Simulation summary

Task: estimate the ωB97X-D3(BJ) result for gaseous BMe2(dmp)⁺ (doublet, cation of: (3-dimethylaminopropyl)dimethylborane).
Answer: vibrational zero-point energy 6.788 eV

Task: estimate the DFT-r2SCAN result for cleavage through a sheet of Ca on Al sites in the (01-12) plane of Al2O3 (space group R-3c) (corundum-type structure, 2.05 Ca per nm² or 1 per 2 primitive cells of the plane, neutral cell, cut between atomic planes 1.35 Å apart, with O outermost on both sides, with Ca in the crystal before cleaving).
Answer: Bader charge on Ca 1.52 e, shortest Ca-O interatomic distance 2.082 angstrom, Ca site moment, m(Ca) 0.01 μB and expansion perpendicular to the sheet 0.18 angstrom

Q: What does r2SCAN-D4//ωB97X-D3(BJ) give for the gas-phase adduct of In(CH₃O)F₂ with CH₃OH preceding protonolysis to In(CH₃O)₂F and HF (singlet state) (remark: not checked against measurements)?
A: The H − H(separated reactants) at 298 K is -96.7 kJ mol⁻¹.

Task: estimate the r2SCAN+rVV10 result for a free-standing (110) film of 10 cation layers cut from rock salt (Fm-3m) AlN (2×2 cell, with 2 H2O taken up on each face per 46 Å² cell) (remark: not checked against measurements).
Answer: average Bader charge on the cations of cation plane 1, counting inwards from the surface (mean of the two sides) 2.42 e, average Bader charge on the cations of cation plane 2, counting inwards from the surface (mean of the two sides) 2.47 e, average Bader charge on the cations of cation plane 3, counting inwards from the surface (mean of the two sides) 2.47 e, average Bader charge on the cations of cation plane 4, counting inwards from the surface (mean of the two sides) 2.47 e and average Bader charge on the cations of cation plane 5, counting inwards from the surface (mean of the two sides) 2.47 e

Task: estimate the PBEsol on HSE06 geometries result for the Y–H complex (Y_Ti–Hᵢ) in anatase (TiO₂) (charge +1, spin 1/2, about Cs symmetry, nucleus: Ti with 6 O at 1.82 to 2.13 Å, 2.13 Å from the atom with the most spin) (remark: a lower, rearranged state exists).
Answer: ⁴⁷Ti Fermi contact term a_iso 2.35 MHz, ⁴⁷Ti anisotropic hyperfine coupling b (A∥ = a + 2b) -0.09 MHz, nuclear quadrupole coupling constant CQ of ⁴⁷Ti 24.2 MHz and net spin within the atom's Voronoi cell -0.019 electrons

Q: What does ωB97X-D3(BJ) give for the gas-phase ligand exchange AlF3 + Ga(CH3)3 → Al(CH3)F2 + Ga(CH3)2F?
A: The R_Al–F (reacting bond in reactant 1) is 1.64 angstrom, the Mayer bond order of the reacting Al-F bond in the first reactant is 1.15, the q_Hirshfeld(Al) in the first reactant is 0.86 e, the reacting Ga-C bond distance in reactant 2 is 1.97 angstrom, the Ga-C Mayer BO (reacting bond, reactant 2) is 1.03 and the gallium partial charge in reactant 2 (Hirshfeld scheme) is 0.52 e.

Task: estimate the rev-vdW-DF2 result for Mo((CH3)3CN)2Cl2 adsorbed on Mo(110) precovered with 3.4 C2H5 per nm² (1.75 nm² cell) (remark: it may split as it lands).
Answer: shortest bond from adsorbate Mo to surface Mo 2.51 angstrom, nearest surface Mo distance from adsorbate N 2.01 angstrom, nearest surface Mo distance from adsorbate Cl 2.61 angstrom, longest carbon-carbon bond length in the adsorbate 1.54 angstrom, adsorbate Mo–N bond length 1.95 angstrom and longest C–N bond in the adsorbed species 1.49 angstrom

Task: estimate the DFT-r2SCAN result for Ir-for-Al substitution at the coincidence-site-lattice interface of IrAl(110) with O-terminated α-quartz SiO₂(0001) (energetically preferred site, antisite coverage of one per 1.27 nm², surface unit cells matched 10:6, relative rotation 0°, 1.4% and -0.6% strain on SiO₂) (remark: an idealized interface, with no sites tried inside the SiO2; the partner has distorted; the host has moments that may be an artifact).
Answer: nearest-neighbour Ir-O distance of the antisite atom 2.23 angstrom, d_min(Ir-Ir) from the antisite atom 2.61 angstrom, nearest-neighbour Ir-Al distance of the antisite atom 2.68 angstrom, QTAIM charge of the Ir antisite atom 0.07 e, m_Hirshfeld(Ir antisite) 0.03 μB and volume of the Voronoi polyhedron around the Ir antisite atom 15.3 Å^3

Task: estimate the ωB97M-V/SMD//B3LYP-D4 with no outer waters result for the complexation of aqueous [Pt(OH)₄(H₂O)₂] by C₃H₄N₂ to form [Pt(C₃H₄N₂)(OH)₄(H₂O)] with loss of H₂O (ligand, in any protonation state: pyrazole) (remark: not checked against measurements, and ωB97M-V/SMD's mean absolute error on binding constants is 9.3 log units).
Answer: log_10 K (25 °C) 9.6 and standard Gibbs energy of reaction (ΔrG°) at 25 °C -54.8 kJ mol⁻¹

Q: What does finite-field PBEsol give for those unreacted O-H bonds that were held in place (2 per cell) around the step O-H* + O-MoO2Cl* → (O)2MoO2* + HCl (earlier: MoO2Cl2 binds at O-H and loses Cl as HCl) on hydroxylated (-111) surface of monoclinic HfO₂ with 2.3 terminal OH/nm² and 2.3 bridging OH/nm² (cell covering 1.3 square nanometres) (remark: not checked against measurements; other bonds also changed, which the equation doesn't show; each bond is taken as a local mode)?
A: The sum of the infrared intensities of their stretching vibrations before the step, for light polarized along the surface normal is 40 km/mol.

Task: estimate the r2SCAN+rVV10 result for the reaction Si-N + HBr → Si-Br + H-N of one molecule with one Si-N bond in a-SiBCN (8 at.% H, Si₂₈B₂₄N₅₄C₈H₁₀ supercell) (one representative scissile bond of 1.67 Å making angles of 124° and 140° at N, first shells: 3 N and 1 C around the attacked Si, 3 Si around the leaving N) (remark: barely checked against measurements; the glass is a bond-switching model; other bonds change too; this glass's gap and easiest reactions may be those of defects; probably about 0.2 eV too low, to judge by coupled cluster on molecules; the attacked bond doesn't fully break).
Answer: ΔE‡ (relative to the separated gas molecule and glass) 6.82 eV and activation energy relative to the molecule's lowest-energy state next to the bond 0.17 eV

Task: estimate the DFT-PBEsol result for diffusion of the pair of substitutional B and a vacancy on Si sites along the coincidence interface of C54 TiSi2(001) with Si-terminated 3C-SiC(111) (interface built from 3 and 7 surface cells respectively, rotated 10.7° relative to each other, SiC strain components 1.6% and 1%, shortest cell edge a and longest c) (remark: the same calculation in r2SCAN missed its lab check; an idealized interface).
Answer: migration barrier along [110] 1.88 eV, in-plane diffusion barrier ⊥ [110] 1.88 eV, lowest activation energy for migration along the boundary minus that in the bulk 0.92 eV and migration barrier in the easiest direction minus the bulk's, plus the segregation energy -1.73 eV

Q: What does LAK with a full core hole on r2SCAN geometries give for an O atom (neighbours Ga at 2.02 Å (which has 5 O), Ga at 2.02 Å (5 O), In at 2.11 Å (5 O), In at 2.36 Å (6 O); 3.03 Å from the defect) at an O vacancy (charge 0; the missing O was bonded to 2 In and 2 Ga; nearest metals In at 1.8 Å, Ga at 1.8 Å, In at 2.1 Å, Ga at 2.3 Å and Ga at 3.7 Å) in amorphous indium gallium oxide with an atomic In:Ga ratio of 2:1 (1 eV broadening, energies calibrated against the measured ZnO peak) (remark: not checked against measurements; a learned potential made the glass)?
A: The O K-edge σ_abs at peak 1 of 3 is 0.87 Mb, the σ_peak (O K-edge, 2nd of 3 peaks) is 0.80 Mb and the oxygen K-edge X-ray absorption cross section at peak 3 of 3 is 0.71 Mb.

Task: estimate the PBEsol at r2SCAN's lattice result for the Ga–Li complex (Ga_As–Liᵢ) in zinc blende GaAs (space group F-43m) (charge 0, Cs but nearly C3v symmetry, local vibrational mode: the 2nd highest of 4).
Answer: harmonic wavenumber for a supercell of 64 lattice sites with single-k-point sampling 343 cm^-1

Q: What does r2SCAN-D4//ωB97X-D3(BJ) give for the reactant complex of the gas-phase ligand exchange PtH2(MeCp)(CH3) + AlH3 → PtH3(MeCp) + AlH2(CH3) (singlet state) (remark: not checked against measurements)?
A: The H − H(separated reactants) at 298 K is -62.8 kJ mol⁻¹.

Task: estimate the DFT-r2SCAN result for the V_Ta–Br complex in Ta₂N (space group P-31m) (Br with 7 Ta and 4 N neighbors) (remark: not checked against measurements; the lowest interstitial has a host atom off its site, which may take a high barrier to reach; in the undisturbed crystal it would dissolve less, bind to vacancies more strongly and perhaps move faster; the small cell strains the interstitial, raising its energy).
Answer: binding energy Eb between the vacancy and the Br interstitial (zero-point vibrations omitted, positive if binding is favourable) 5.82 eV and interstitial Br–vacancy binding energy including zero-point energy (positive = attractive) 5.83 eV

Q: What does PW6B95-D3(BJ)//ωB97X-D3(BJ) give for RhCl(CO)₂ + CH₃SH → Rh(CH₃S)(CO)₂ + HCl (gas-phase protonolysis) (remark: the same calculation in ωB97M-V missed its lab check on transition metals' reaction enthalpies)?
A: The ΔH_rxn at 298 K is 2.6 kJ mol⁻¹.

Task: estimate the harmonic transition-state theory on RPBE//rev-vdW-DF2 result for bond scission in adsorbed TiF₄ yielding TiF₃* + F* on the Si/Ti-terminated (131) plane of the C54 polymorph of TiSi₂ (Miller indices for a < b < c) (remark: the barrier may be too low, as DFT didn't follow the whole path).
Answer: decadic logarithm of the forward rate coefficient in s⁻¹ at 200 °C 10.7, decadic logarithm of the forward rate coefficient in s⁻¹ at 300 °C 11.0, decadic logarithm of the forward rate coefficient in s⁻¹ at 400 °C 11.3, log10 kb (s⁻¹ per site, unit coverages) at 300 °C 2.8 and reactive sticking coefficient at 300 °C (log10) 0.0

Q: What does RPBE on rescaled r2SCAN geometries give for an unsupported (100) film with a thickness of 0.21 nm, made of Mo₂N (space group I4₁/amd) (1 atom thick, at 300 K, current in the [001] direction) (remark: not checked against measurements)?
A: The conductance per unit width in the ballistic limit (Fermi energy shifted by -0.2 eV) is 2.61 G₀/nm, the conductance per unit width in the ballistic limit (Fermi energy shifted by -0.1 eV) is 2.78 G₀/nm, the conductance per unit width in the ballistic limit (Fermi energy shifted by +0.1 eV) is 1.74 G₀/nm and the conductance per unit width in the ballistic limit (Fermi energy shifted by +0.2 eV) is 1.16 G₀/nm.

Q: What does DFT-PBEsol give for the band of the antisymmetric Si-N stretch of NH2 bonded to two Si (one mode per cell) at the reacting site before the step N-MoCl4* + NH3 → N-MoCl3(NH2)* + HCl (earlier: MoCl5 binds at N-H and loses Cl as HCl; one surface proton had also moved) on β-Si₃N₄(0001) with 6.0 NH₂/nm² and 6.0 NH/nm² (cell covering 1.5 square nanometres) (remark: such values missed their lab check in r2SCAN+rVV10; less sure, as it couples to atoms that were held)?
A: The vibrational frequency in the harmonic approximation is 716 cm^-1.

Q: What does r2SCAN+rVV10 give for the band of the Si-O stretch of OH bonded to Si (mixed with the bend of OH bonded to Si; motion of the slab's own bonds; 6 modes per cell) at the reacting site before the step O-H* + SiMe2(NMe2)2 → O-SiMe2(NMe2)* + HNMe2 on OH-terminated α-cristobalite SiO₂(101) with 4.9 single Si-OH groups per nm² (cell covering 1.6 square nanometres) (remark: such values missed their lab check in r2SCAN+rVV10)?
A: The intensity-weighted average harmonic wavenumber is 916 cm^-1 and the harmonic vibrational frequency upon H-to-D isotopic substitution is 879 cm^-1.

Q: What does rev-vdW-DF2//r2SCAN+rVV10 give for the reaction O-In(NMe2)2* + H2O → O-In(NMe2)(OH)* + HNMe2 (co-reactant's ligand exchange; following O-H* + In(NMe2)3 → O-In(NMe2)2* + HNMe2; the grafted In is bonded to two O of the surface) on bixbyite In₂O₃(111) ALD starting surface with 3.4 bridging hydroxyls (OH) per nm² (cell cross-section 1.78 nm² parallel to the surface) (remark: r2SCAN+rVV10 missed its lab check on barriers; a higher saddle may lie on the way; the barrier may be largely the molecule's release from another site)?
A: The energy barrier measured from the adsorbed state is 0.63 eV, the ETS − E(separated reactants) is -0.50 eV, the Eb,rev referenced to the adsorbed products is 0.28 eV and the overall reaction barrier, maximum energy rise from any state to a subsequent state, including product desorption is 1.08 eV.

Task: estimate the r2SCAN+rVV10 result for a loss peak (mostly the O-H stretch of hydrogen-bonded OH bonded to Hf and In) in the infrared difference spectrum (after less before, reacting groups only, field normal to the surface, 20 cm-1 line width) of the step O-HfCl3* + H2O → O-HfCl2(OH)* + HCl (earlier: HfCl4 binds at O-H and loses Cl as HCl) on a-InGaZnO₄ (6.9 OH/nm²) (cell covering 1.2 square nanometres) (remark: such values missed their lab check in r2SCAN+rVV10; one small patch, and a learned potential made the glass; other bonds also changed, which the equation doesn't show; the product may have lower forms).
Answer: vibrational frequency in the harmonic approximation 2596 cm^-1

Q: What does PBEsol on HSE06 geometries give for a Si vacancy (charge +2; 6.8 Å into the 4H-SiC from the interface; nearest its centre are C at 0.5 Å, C at 1.6 Å and C at 1.6 Å) in a stack of heterostructure of SiO₂ on 4H-SiC with (11-20) substrate orientation (remark: atoms' shifts narrowly missed their lab check; one small model of the interface; atoms move off their sites)?
A: The mean defect-induced chemical shift of the silicon 2p binding energy (initial state, 2 atoms, higher-valued of 2 environments at 3.1 Å from the defect centre) is 1.23 eV, the defect-induced initial-state C 1s core-level shift for one atom 3.1 Å from the defect center is 0.92 eV and the defect-induced initial-state Si 2p core-level shift for one atom 3.2 Å from the defect center is 1.20 eV.

Task: estimate the LAK on r2SCAN geometries result for an O atom (bonded to 1 In, 1 Ga and 2 Zn; 3.47 Å from the defect) at an O vacancy with one H 4.2 Å away (charge -1; as H on metal; the missing O was bonded to 4 Zn; the metals nearest to the vacant site are Zn at 1.5 Å, Zn at 1.7 Å, In at 2.1 Å, Zn at 2.7 Å and Zn at 3.3 Å) in a-InGaZnO (In:Ga:Zn = 1:1:4) (remark: such values missed their lab check; a learned potential made the glass; it may ionize in a larger cell; metals trap two of the electrons, and in HSE06 such forms are almost never as stable as charge +1).
Answer: electric quadrupole coupling constant C_Q of the O-17 nucleus 2.43 MHz

Q: What does PBEsol on HSE06 geometries give for Rh incorporated on the Si sublattice (Rh_Si) in 4H-SiC (4H polytype, charge 0, spin 1/2, on the hexagonal site of Si, about Cs symmetry, nucleus: Si with 4 C at 1.87 to 1.89 Å, 3.12 Å from the atom with the most spin, mean of 2 alike) (remark: the isotropic part lacks core polarization)?
A: The isotropic part of the ²⁹Si hyperfine tensor is -21.9 MHz and the A_dip(²⁹Si) (A∥ = A_iso + 2A_dip) is -1.30 MHz.

Task: estimate the transition-state theory on HSE06-D3(BJ)//r2SCAN+rVV10 with a ωB97M-V cluster correction result for the etch step (*Ge)SiHCl2 + HF(g) → *GeH + SiHCl2F(g) (HF breaking the last Si-Ge back bond) on H-covered Ge(111) with one adatom bound to each topmost Ge (computational cell spanning 1.25 nm² in the surface plane) (remark: r2SCAN+rVV10 missed its lab check on barriers).
Answer: log10 of the reaction rate per free site in s⁻¹ from the gas phase at 1 Torr and 25 °C -21.5, log10 of the reaction rate per free site in s⁻¹ from the gas phase at 1 Torr and 250 °C -11.1, log10 of the reaction rate per free site in s⁻¹ from the gas phase at 1 Torr and 600 °C -5.5, log10 of the rate constant in s⁻¹ for reaction from the adsorbed state at 25 °C -15.1 and log10 of the rate constant in s⁻¹ for reaction from the adsorbed state at 250 °C -3.7

Q: What does rev-vdW-DF2 give for N at a subsurface interstitial site of the Co/Si-terminated CoSi(100) surface (10.3 N/nm² adlayer (8 per cell), weakest-bound atom placed in its most stable position 2.15 to 4.3 Å beneath the surface, all others adsorbed) (remark: this method missed its lab check on pure metals; a whole plane shifted sideways, so it may depend on the slab's size; metastable, as a structure with a displaced host atom lies over 1 eV lower; reference state: metastable, as a structure with another adatom moved lies over 1 eV lower)?
A: The energy difference ΔE with respect to N at the surface adsorption site is 1.79 eV.

Task: estimate the r2SCAN+rVV10 result for a shorted capacitor of wurtzite ZnO (0001) between N-ended HfN(111) electrodes (8 cation planes thick, rock-salt HfN strained to fit the film, abrupt single-domain model, at the interface that the polarization points away from) (remark: not checked against measurements; an electrode reconstructed).
Answer: distance between the film's outermost cation plane and the first electrode plane 3.32 angstrom, buckling Δz of the first electrode plane 0.00 angstrom, electrode Bader charge (half nearest the interface) 4.46 e/nm², average net charge on the film's outermost oxygen atoms from Bader analysis -1.31 e and greatest out-of-plane protrusion of the film's O atoms past its interfacial cation layer 0.74 angstrom

Q: What does DFT-HSE06 give for the Mg–H complex (Mg_B–Hᵢ) in BN (space group F-43m) (charge +1, spin 1/2, about Cs symmetry, nucleus: H with 1 N at 1.00 Å, part of the defect, 3.92 Å from the atom with the most spin) (remark: probably depends on the cell's size)?
A: The isotropic hyperfine constant a of the ¹H nucleus is -0.98 MHz, the electron–nuclear dipolar coupling A_dip of ¹H (A∥ = A_iso + 2A_dip) is 0.72 MHz and the net spin within the atom's Voronoi cell is 0.000 electrons.

Q: What does r2SCAN+rVV10 give for the reaction Si-O + NH3 → Si-NH2 + H-O of one molecule with one Si-O bond in amorphous-phase Hf₂Si₂O₅N₂ (at one 1.61 Å bond picked for a low transition state, with the attacked Si bonded to 3 O and 1 N, and the leaving O to 1 Si and 1 Hf at an angle of 166° to the bond, at the transition state) (remark: a learned potential made the glass; other bonds change too; the highest of 2 saddles; the attacked bond doesn't fully break; a higher saddle may lie on the way)?
A: The Bader charge on the attacked Si atom is 3.18 e, the partial charge (Bader) on the leaving O is -1.46 e, the Bader charge q of the N from the incoming molecule is -1.47 e and the partial charge (Bader) on the transferred H is 0.63 e.

Q: What does r2SCAN+rVV10 give for the band of the antisymmetric deformation of CH3 bonded to N (mixed with the umbrella of CH3 bonded to N; the lower in wavenumber of 2 such; one mode per cell) at the reacting site after the step Hf(NMe2)4 → Hf(NMe2)3* + NMe2* on pristine Ir(111) (cell covering 1.0 square nanometres) (remark: not checked against measurements; the product may have lower forms)?
A: The per-cell infrared absorption intensity for light polarized normal to the surface is 0.0 km/mol.